First-principles data

| Crystal | Space group | Case | Method | Remark | Result |
|---|---|---|---|---|---|
| GaAlAsSb | Pmm2, orthorhombic | (010) surface plane, slab thickness = 18.8 Å | hybrid DFT (HSE06) | - | VBM depth below vacuum 5.08 eV |
| ThSi2-type YSi2 | I41/amd | (110) surface, 8.3 Å film | hybrid DFT (HSE06) | doubtful: it includes the strain energy of another functional's geometry | surface energy γ 0.73 J m-2 |
| Zr6AlO | R-3 | neutral Al vacancy, 32-atom cell, from the pure elements | DFT (r2SCAN) | - | E_form 3.95 eV |
| intermetallic BaY4In5 | P4/mmm, tetragonal | (110) surface plane, slab thickness = 10.7 Å | hybrid DFT (HSE06) | - | computed VBM–CBM gap 0.00 eV |
| In5AlNP5 | P1, triclinic | O-for-N substitution, 1-in-4 replacement | r2SCAN+D3(BJ)-ATM | doubtful: it includes the strain energy of another functional's geometry | energy of substitution -2.53 eV |
| intermetallic PdNiSn4 | P4/mmm, tetragonal | (101) surface plane, slab thickness = 7.3 Å | MACE-MPA-0 (machine-learned potential) | - | surface energy γ 0.52 J m-2 |
| Ir4Rh3 | Fmmm | - | BEEF-vdW | - | density of states N(E) averaged over approximately EF ± 0.4 eV 1.116 states/eV per atom |
| Fr2AsCl5 | I4mm | neutral Cl vacancy (site 2 of 2), 32-atom cell | r2SCAN+rVV10 | - | total magnetic moment per cell 1 Bohr magnetons; maximum local spin moment 0.352 Bohr magnetons |
| Sc5PSe4 | I4/m, tetragonal | (100) surface plane, slab thickness = 8.5 Å | DFT-PBEsol | - | density of states N(E) averaged over approximately EF ± 0.2 eV 0.511 states/eV per atom |
| MgPb2SnSe4 (magnesium lead tin selenide) | P-1, triclinic | neutral Se vacancy (next to 2 Mg, 3 Pb and 1 Sn), relative to the pure elements, supercell of 32 atoms | DFT (r2SCAN) | - | E_form 2.55 eV |
| Ba2TeH2 | I4/mmm, tetragonal | (101) surface plane, slab thickness = 12.4 Å | DFT-PBEsol | - | VBM depth below vacuum 2.67 eV |
| Ti2Pt9Ge (titanium platinum germanide) | P4/mmm, tetragonal | Ni-for-Pt substitution (site 1 of 4), 1-in-18 replacement | r2SCAN+rVV10 | - | energy of substitution 0.11 eV |
| CuAl2PSe2 | F222, orthorhombic | - | optB88-vdW | - | hole effective mass (harmonic mean over directions) 0.455 m₀ |
| BaFe2B2O7 | R32, rhombohedral | - | hybrid DFT (HSE06) | not the ground state | computed largest Eg near the Fermi energy 3.914 eV; computed energy of the lowest unoccupied state relative to the highest occupied state 3.914 eV; maximum local spin moment 3.969 Bohr magnetons |
| ScAlGe (scandium aluminum germanide) | C2/m, monoclinic | (100) surface plane, slab thickness = 8.2 Å | DFT (LDA) | - | density of states N(E) averaged over approximately EF ± 0.2 eV 0.542 states/eV per atom |
| MgCdZn2O4 (magnesium cadmium zinc oxide) | P-42m, tetragonal | - | r2SCAN+D3(BJ)-ATM+SOC | - | computed largest Eg near the Fermi energy 1.296 eV; computed energy of the lowest unoccupied state relative to the highest occupied state 1.296 eV |
| Ti3TaGa2C2 (titanium tantalum gallium carbide) | P3m1, trigonal | Si-for-C substitution (next to 6 Ti), 1-in-8 replacement | hybrid DFT (HSE06) | - | energy of substitution 3.88 eV |
| half-Heusler YbPtSb | - | (110) surface plane, slab thickness = 9.2 Å | hybrid DFT (HSE06) | - | vacuum work function 3.60 eV |
| SrNiCu2 | R3m | (11-20) surface, 4.1 Å film | DFT (r2SCAN) | - | computed VBM–CBM gap 0.00 eV |
| Ti4AlSnC2 | P-6m2 | (11-20) surface, 4.6 Å film | HSE12s | - | computed VBM–CBM gap 0.00 eV |
| GaAlS3 (gallium aluminum sulfide) | R32, rhombohedral | Se-for-S substitution (site 1 of 2), 1-in-24 replacement | vdW-DF3-opt1 | doubtful: it includes the strain energy of another functional's geometry | energy of substitution 0.66 eV |
| Pd2SeS3 | Pc | sheet, 1 layer | hybrid DFT (HSE06) | - | VBM depth below vacuum 6.02 eV |
| CrAu3 | I4/mmm | neutral Au vacancy (site 2 of 3), 32-atom cell | DFT (r2SCAN) | - | density of states N(E) averaged over approximately EF ± 0.4 eV 0.301 states/eV per atom; total magnetic moment per cell 0.000 Bohr magnetons; maximum local spin moment 3.980 Bohr magnetons |
| Y2IrGa3 | P63/mmc | Al substituting for Ga, 1 in 18 | r2SCAN+D3(BJ)-ATM+SOC | - | density of states N(E) averaged over approximately EF ± 0.4 eV 0.424 states/eV per atom |
| TiIrSi (titanium iridium silicide) | P31m, trigonal | neutral Ti vacancy, relative to the pure elements, supercell of 27 atoms | hybrid DFT (HSE06) | doubtful: it includes the strain energy of another functional's geometry | E_form 3.31 eV |
| intermetallic WMo2Cr | F-43m, cubic | (110) surface plane, slab thickness = 4.3 Å | PBEsol+SOC | doubtful | maximum local spin moment 0.291 Bohr magnetons |
| elpasolite Rb2NaCrF6 | - | (110) surface plane, slab thickness = 11.9 Å | DFT-PBEsol | - | maximum local spin moment 2.494 Bohr magnetons |
| SbSe2 | P-3m1, trigonal | two-dimensional (2D) nanosheet, 5L | r2SCAN+rVV10 | - | density of states N(E) averaged over approximately EF ± 0.2 eV 0.543 states/eV per atom |
| SrAgVTe3 | P21/m | (010) surface, 8.4 Å film | DFT-PBEsol | - | VBM depth below vacuum 4.17 eV |
| LaRhNiSnSb | P4/nmm, tetragonal | (100) surface plane, slab thickness = 4.4 Å | r2SCAN+rVV10 | doubtful: it includes the strain energy of another functional's geometry | surface energy γ 1.20 J m-2 |
| intermetallic Nb3V3IrAu | R3, rhombohedral | - | DFT-PBEsol | - | cell volume per atom 15.3 Å³ per atom |
| intermetallic ScWCr4 | F-43m, cubic | neutral Cr vacancy, relative to the pure elements, supercell of 24 atoms | DFT-PBEsol | - | E_form 3.14 eV |